{"compound": "HfO4Si", "space_group": "I4_1/amd, #141", "system": "In_i diffusion, path: the lowest for long-range travel along one line, charge +3", "method": "PBEsol", "remark": "a rival form or path lies close; not checked against measurements", "lowest principal value of the migration dipole tensor, P_saddle − ⟨P_ground⟩ with the ground state averaged over its orientations (positive when it dilates the lattice) [eV]": -18.9, "intermediate principal value of the saddle-point elastic dipole tensor relative to the orientation-averaged ground state (positive = expansive) [eV]": 4.7, "largest principal value of the saddle-point elastic dipole tensor relative to the orientationally averaged ground-state dipole tensor (positive for lattice expansion) [eV]": 6.1}
{"compound": "TiN(100) (clean surface)", "system": "reaction Ru(EtCp)2 → C14H17Ru* + H* (by C-H scission, on the surface's metal atoms; Ru(EtCp)2 = bis(ethylcyclopentadienyl)ruthenium) at a full inhibitor layer of butanethiol (bound by BuSH → C4H9S* + ½ H2; 5.6 per nm²), less one molecule per cell,, 1.78 nm² cell, gas at 10 Pa", "method": "transition-state theory on r²SCAN+rVV10", "remark": "not checked against measurements; from a constrained structure, not a true saddle; the final products' energy is unknown; the inhibitors move aside, over an unknown barrier; the reference layer relaxed to a lower form; with estimated vibrations", "log10 of the site-normalised net rate (s⁻¹) at 150 °C, parallel reactions not considered": -27.1, "log10 of the site-normalised net rate (s⁻¹) at 250 °C, parallel reactions not considered": -22.1, "log10 of the site-normalised net rate (s⁻¹) at 350 °C, parallel reactions not considered": -18.7}
{"compound": "SiH3Br/Mo(110)", "method": "rev-vdW-DF2", "remark": "some starts fell apart, so it may be short-lived", "ΔE_ZPE upon adsorption [eV]": -0.07, "Bader charge on the adsorbate (net) [e]": -0.71, "ΔΦ (after minus before adsorption) at one adsorbate per 1.12 nm² [eV]": 0.14, "highest harmonic vibrational frequency of the adsorbate [cm^-1]": 1558}
{"compound": "H interstitial defect in amorphous InGaZnO4, cooling rate = 3 K/ps", "system": "168-atom sample no. 4", "method": "HISS + transition-state theory with r²SCAN prefactors", "remark": "a learned potential made the glass; the activation energy is too high, to judge by measurements", "Arrhenius activation energy of the defect diffusivity (q = +1, 100–400 °C) [eV]": 1.28, "lg(D0 / cm² s⁻¹), charge state +1, Arrhenius fit over 100–400 °C": -1.5}
{"compound": "an adlayer of atomic Cl on Si-terminated Mo3Si(110)", "system": "1.35 nm² cell", "method": "optB88-vdW//rev-vdW-DF2", "remark": "not checked against measurements; the surface itself rearranges", "ΔEf per adsorbate at 10.3 nm^-2 vs. Cl2(g), mean [eV]": -1.69, "ΔEf per adsorbate at 11.8 nm^-2 vs. Cl2(g), mean [eV]": -1.53}
{"compound": "gaseous Zn(C2H5)(HCOO)", "method": "ωB97X-D3(BJ)", "net dipole moment [D]": 0.20}
{"compound": "clean Ru(0001)", "system": "C atom (bonded to 3 H and C) of intact adsorbed SiMe3(OEt), coverage 0.99 per nm²", "method": "RPBE ΔSCF on r²SCAN+rVV10 geometries", "remark": "its lab check passed, but had no case like this; at best metastable, as a reacted form is lower", "C 1s core-level binding energy relative to EF (calibrated against one experimental peak) [eV]": 284.75}
{"compound": "isolated neutral N–K atom pair", "system": "lowest electronic state found, head-on collision, by centre-of-mass energy", "method": "scalar-relativistic PBE0", "remark": "not checked against measurements", "apsis of the collision at 1 eV [angstrom]": 1.735, "apsis of the collision at 3 eV [angstrom]": 1.497, "apsis of the collision at 10 eV [angstrom]": 1.176, "apsis of the collision at 30 eV [angstrom]": 0.956, "apsis of the collision at 100 eV [angstrom]": 0.741, "apsis of the collision at 300 eV [angstrom]": 0.541}
{"compound": "Co(CO)4/Co(0001)", "method": "rev-vdW-DF2", "remark": "this method missed its lab check; a ligand is bound by another atom than usual", "Ead (negative = bound) [eV]": -3.64, "energy of formation from Co(s), CH4(g), H2O(g) and H2(g) [eV]": 5.01}
{"compound": "gaseous MgH(OiPr)", "system": "name: hydrido(isopropoxo)magnesium", "method": "CCSD(T)//ωB97X-D3(BJ)", "remark": "not checked against measurements", "first vertical ionization energy [eV]": 9.51, "adiabatic ionization energy [eV]": 9.01, "adiabatic EA [eV]": 0.24, "E(neutral) − E(anion) at the anion's equilibrium geometry [eV]": 0.83}
{"compound": "the reaction Co(CO)2(NO)* → Co(CO)(NO)* + CO* on Al/Co-terminated CoAl(110)", "method": "RPBE//rev-vdW-DF2", "remark": "this method puts whole depositions too far uphill", "reaction energy at infinite separation of the adsorbed species [eV]": -0.26}
{"compound": "stack of MoS2, MoS2 and WS2 (bottom to top) in AbA BcB CbC stacking", "system": "sites lettered from the bottom, anions in capitals, strained to a common lattice", "method": "LDA", "remark": "not checked against measurements", "Ev vs. top-surface vacuum level [eV]": -5.453, "conduction-band minimum (CBM) measured from the upper-surface vacuum level [eV]": -4.485}